{"compound": "NaGdTi2O6", "space_group": "Pmn2_1", "method": "derived from displacements and Berry phases for the dielectric response (r²SCAN+U)", "average polar-mode frequency ⟨ω⟩ [1/cm]": 160}
{"compound": "Al3CrO6", "space_group": "R3", "method": "derived from displacements and Berry phases for the dielectric response (r²SCAN)", "average polar-mode frequency ⟨ω⟩ [1/cm]": 471}
{"compound": "LTO La2NiO4", "method": "derived from displacements and Berry phases for the dielectric response (r²SCAN+U)", "average polar-mode frequency ⟨ω⟩ [1/cm]": 136}
{"compound": "lead nickel vanadate", "space_group": "I4_1cd", "method": "derived from displacements and Berry phases for the dielectric response (r²SCAN)", "average polar-mode frequency ⟨ω⟩ [1/cm]": 99}